NbW3S2Se6 in #156 by HSE06+D3(BJ) → density of states within about 0.4 eV of the Fermi level 0.169 states/eV per atom